Simulation summary

When the hydrogen–zirconium complex (Hᵢ–Zr(Al)) in wurtzite AlN (charge -1, spin 1/2, about Cs symmetry, nucleus: N with 3 Al at 1.81 to 1.90 Å and 1 Zr at 2.09 Å, 2.09 Å from the atom with the most spin, mean of 2 alike) is calculated with HSE06, the ¹⁴N principal hyperfine coupling constant (smallest in magnitude) is 1.12 MHz, the principal component of A(¹⁴N) with the second-largest magnitude is 1.44 MHz, the largest-magnitude principal component of the nitrogen-14 hyperfine interaction is 6.23 MHz and the core-polarization contribution to the ¹⁴N isotropic hyperfine coupling constant is -0.94 MHz.
When Si on N's site next to Ti on Si's site in β-Si3N4 (P63/m) (charge 0, spin 1/2, on the N site with 3 Si at a mean 1.73 Å, about Cs symmetry, nucleus: N with 3 Si at 1.75 to 1.85 Å and 1 Ti at 2.35 Å, 2.35 Å from the atom with the most spin) is calculated with HSE06, the ¹⁴N principal hyperfine coupling constant (smallest in magnitude) is -2.50 MHz, the principal component of A(¹⁴N) with the second-largest magnitude is -2.82 MHz, the largest-magnitude principal component of the nitrogen-14 hyperfine interaction is -3.58 MHz and the core-polarization contribution to the ¹⁴N isotropic hyperfine coupling constant is 0.40 MHz.